Calculated properties

## orthorhombic lanthanum yttrium oxide (100) on cubic zinc selenide (100)
r2SCAN+rVV10 with HSE06 band edges results
valence band discontinuity ΔE_v (positive if higher in the film): -2.09 eV
conduction band discontinuity ΔE_c (positive if higher in the film): 1.93 eV

## bismuth selenide monolayer/titanium ditelluride interface
r2SCAN+rVV10 with HSE06 band edges results
remark: this method failed a lab check: a barrier's change between two contacts, against spectra
hole barrier height: 1.292 eV